Computed values

## LaTaO4 (P2/c)
DFT-PBEsol results
mean interatomic distance between lanthanum and its 8 nearest neighbouring atoms: 2.490 Å